Computed values

- LaPd3Zn9 in C2/m, #12: r2SCAN La-5d N(EF) per eV per La atom 1.64, La-4f N(EF) per eV per La atom 0.087, Pd-4d N(EF) per eV per Pd atom 0.22, Zn-3d N(EF) per eV per Zn atom 0.010